Task: estimate the PBEsol (partly with r²SCAN force constants) + T-matrix result for an interstitial Ta atom in 3C-SiC (charge +3) (remark: not checked against measurements; the defect's scattering is probably a little low; a charged defect's resonance can depend on the cell's size; from a small supercell, whose images affect the defect strongly; rough, as a distortion around the defect is nearly unstable).
Answer: lowest resonant phonon-scattering frequency (sharp or broad, from the scattering phase shifts) 2.6 THz

Task: estimate the HSE result for vanadium (V, which isn't a vacancy) on B's site in BN [F-43m] (net spin 2 μB at charge 0 and 3 μB at charge -1) (remark: such barriers missed their lab check, and real ones can be far lower).
Answer: classical capture barrier from the configuration-coordinate curves (electron capture at charge 0) 0.01 eV and Marcus capture barrier (electron capture at charge 0) 0.01 eV

Q: What does PBEsol on r²SCAN geometries give for Si substituting for Mo in hexagonal MoC [P-6m2] (remark: not checked against measurements)?
A: The solution energy (against bulk Si and bulk Mo) is 3.85 eV.

Task: estimate the r²SCAN+rVV10 result for the reaction Al-O + NH3 → Al-NH2 + H-O of one molecule with one Al-O bond in a-Al₃O₃N (at one 1.77 Å bond picked as typical, with the attacked Al bonded to 3 O and 1 N, and the leaving O to 3 Al at angles of 112° and 114° to the bond) (remark: a learned potential made the glass; the attacked bond doesn't fully break).
Answer: computed gap of the cell at Γ (in the product) 3.76 eV

Task: estimate the transition-state theory with Eckart tunneling on r²SCAN-D4//ωB97X-D3(BJ) (ωB97X-V for some structures) result for the ligand redistribution ReCl₅(g) + SiH₂I₂(g) → ReCl₄I(g) + SiH₂ClI(g) (remark: not checked against measurements; strong spin-orbit coupling is left out).
Answer: log10 of the rate constant in cm³ molecule⁻¹ s⁻¹ (100 °C, high-pressure limit) -21.7, log10 of the rate constant in cm³ molecule⁻¹ s⁻¹ (200 °C, high-pressure limit) -20.3, log10 of the rate constant in cm³ molecule⁻¹ s⁻¹ (300 °C, high-pressure limit) -19.4 and log10 of the rate constant in cm³ molecule⁻¹ s⁻¹ (400 °C, high-pressure limit) -18.7

Q: What does HSE give for a pair made of Li substituting for Zn and Li substituting for Zn in ZnO (charge -1, spin 1/2, about C1 symmetry, nucleus: Zn with 4 O at 1.95 to 1.98 Å, 1.98 Å from the atom with the most spin) (remark: the isotropic part lacks core polarization)?
A: The principal ⁶⁷Zn hyperfine value (smallest in size) is -17.5 MHz, the principal ⁶⁷Zn hyperfine value (middle in size) is -18.7 MHz and the principal ⁶⁷Zn hyperfine value (largest in size) is -23.9 MHz.

Q: What does r²SCAN give for a pair made of Sn substituting for Ga and antisite Zn on the Ga sublattice in monoclinic InGaZnO₄ [P2/m] (with its cations ordered, net spin 1 μB at charge +1 and 0 μB at charge 0) (remark: one charge would lose its carrier to a band; depends on the cell's size; such barriers missed their lab check, and real ones can be far lower)?
A: The classical capture barrier from the configuration-coordinate curves (electron capture at charge +1) is 1.44 eV and the classical capture barrier from the configuration-coordinate curves (hole capture at charge 0) is 0.13 eV.

Task: estimate the r²SCAN on HSE06 geometries result for a pair made of B substituting for Si and N substituting for O in zircon-type HfSiO₄ (charge +3, spin 1/2, about C1 symmetry, nucleus: O with 1 Si at 1.63 Å and 2 Hf at 2.10 to 2.39 Å, 2.81 Å from the atom with the most spin).
Answer: quadrupole coupling eQVzz/h of ¹⁷O -2.79 MHz and net spin on the atom (in its Voronoi cell) 0.015 electrons

Q: What does LAK on r²SCAN geometries give for an O atom (bonded to 1 In and 2 Zn; 3.20 Å from the defect) at interstitial H (charge -1; as H on metal; nearest metals In at 1.8 Å, Zn at 2.6 Å, In at 3.1 Å, Zn at 3.1 Å and Zn at 3.1 Å) in amorphous ternary oxide containing indium and zinc in a mole ratio of 1 to 1 (remark: such values missed their lab check; a learned potential made the glass; usually not the lowest form at this charge)?
A: The quadrupole coupling C_Q of ¹⁷O is 4.74 MHz.

Q: What does DD-PBE0 on HSE06 geometries give for a Se substitutional in diamond (C) (charge -1, spin 1/2, about Cs symmetry, nucleus: C with 4 C at 1.53 to 1.59 Å, 2.7 Å from the atom with the most spin, mean of 2 alike) (remark: this charge is never the stable one; probably depends on the cell's size)?
A: The isotropic ¹³C hyperfine coupling a is 71.4 MHz, the axial ¹³C hyperfine coupling b (A∥ = a + 2b) is 0.42 MHz and the net spin on the atom (in its Voronoi cell) is 0.015 electrons.

Task: estimate the DD-r²SCAN result for a pair made of a vacancy on the Ge sublattice and an interstitial O atom in zincblende Si₀.₅Ge₀.₅ (an ordered alloy, net spin 1 μB at charge -1 and 0 μB at charge -2) (remark: the same atoms are lower as another defect).
Answer: mass-weighted displacement ΔQ between the charge states (-1/-2) 2.38 amu^½ Å and largest displacement of an atom between the charge states (-1/-2) 0.13 Å

Q: What does DD-RSH-CAM give for vanadium (V, which isn't a vacancy) on Pb's site in Pb2ZrTiO6 [R3m] (on the 3a site with 9 O neighbours at a mean 2.77 Å) (remark: less sure for a partly filled d or f shell; a charge may not be stable; this method missed its lab check)?
A: The transition level above valence band (+3/+1) is 1.70 eV, the transition level below conduction band (+3/+1) is 2.71 eV, the transition level above valence band (+1/0) is 2.57 eV and the transition level below conduction band (+1/0) is 1.85 eV.